Simulation summary

Q: What does HSE06 hybrid DFT give for LaTiSbO6 (space group P312)?
A: The computed minimum direct band gap is 4.83 eV and the bandgap calculated with spin–orbit coupling (SOC) is 4.68 eV.